DFT results

| Formula | Space group | Method | Remark | Enthalpy of formation [eV atom⁻¹] |
|---|---|---|---|---|
| Cd3Mg2SSe4 | #44 | PBEsol | - | -0.84 |
| AgPtScMg | #216 | PBEsol | - | -0.69 |
| AgCdInSe3 | Cm | LDA | doubtful: it includes the strain energy of another functional's geometry | -0.39 |
| Mg2Cd2Se3S | P1 | SCAN+rVV10 | - | -1.04 |
| Al2B2P3Sb | #160 | PBEsol | - | -0.14 |
| Al2C | #164 | PET-OMat-S (machine-learned potential) | - | 0.21 |
| ZnAuTi | #194 | PBEsol | - | -0.36 |
| ScTlTe2 | #160 | r2SCAN | - | -1.09 |